Computed values

| Compound | Symmetry | System | Functional | Remark | Surface energy [J/m²] |
|---|---|---|---|---|---|
| InAl2As3 | Pmn21 | (100) surface, 4.1 Å film | r2SCAN | - | 0.60 |
| monoclinic Zr₅S₂ | C2/c | (001) surface, film 9.6 angstroms in thickness | BEEF-vdW | doubtful: it includes the strain energy of another functional's geometry | 1.65 |
| orthorhombic Mg₂Y₃Au₃Zn | Amm2 | (010) surface, film 13.0 angstroms in thickness | HSE06 | doubtful: it includes the strain energy of another functional's geometry | 1.33 |
| rhombohedral ScPt₃Ga₃ | R-3 | (0001) surface, film 11.7 angstroms in thickness | HSE06 | doubtful: it includes the strain energy of another functional's geometry | 1.30 |
| CaLaCo4Ge4 | P4/mmm | (101) surface, 7.4 Å film | r2SCAN | - | 1.50 |
| Hg2Zn2S3Te | P3m1 | (11-20) surface, 8.1 Å film | LDA | doubtful: it includes the strain energy of another functional's geometry | 0.21 |
| tetragonal Sc₃Ir₂Zn | P4/mmm | (101) surface, film 6.1 angstroms in thickness | MACE-MPA-0 (machine-learned potential) | - | 1.69 |
| monoclinic ScCoTiSi₂ | C2/m | (010) surface, film 7.7 angstroms in thickness | HSE06 | doubtful: it includes the strain energy of another functional's geometry | 2.44 |
| tetragonal Y₂SbTe | P4/mmm | (110) surface, film 12.2 angstroms in thickness | PBEsol | - | 0.52 |
| tetragonal VMoTaO₆ | P-42₁m | (101) surface, film 8.3 angstroms in thickness | r2SCAN | - | 1.73 |
| hexagonal WMo₂CrN₄ | P-6m2 | (11-20) surface, film 4.2 angstroms in thickness | r2SCAN | - | 2.57 |
| orthorhombic Sc₆IrAg₅ | Cmmm | (010) surface, film 14.3 angstroms in thickness | r2SCAN | - | 1.21 |